Calculated properties

According to r2SCAN, harmonic, Cu2CdGeTeSe3 (Cm) has a root-mean-square displacement of Cu along one axis at 298 K by r2SCAN of 0.1389 Å.